Computed values

alpha-Ga2O3 [R-3c], S on O's site, neutral, 1e20 defects/cm³ | r2SCAN + T-matrix and Boltzmann transport (remark: this method missed its lab check) | mean phonon-defect scattering rate from the force-constant change alone (1.5 THz) 1.1 ns⁻¹ | mean phonon-defect scattering rate from the force-constant change alone (2 THz) 4.2 ns⁻¹ | mean phonon-defect scattering rate from the force-constant change alone (3 THz) 75 ns⁻¹ | mean phonon-defect scattering rate from the force-constant change alone (4 THz) 89 ns⁻¹ | mean phonon-defect scattering rate from the force-constant change alone (6 THz) 76 ns⁻¹ | mean phonon-defect scattering rate from the force-constant change alone (8 THz) 120 ns⁻¹